First-principles data

[r²SCAN] zinc-blende AlAs (space group F-43m), interstitial H, charge -1: on-site force constant of H (softest direction) = 2.3 eV/Å², on-site force constant of H (intermediate direction) = 3.8 eV/Å², on-site force constant of H (stiffest direction) = 4.6 eV/Å²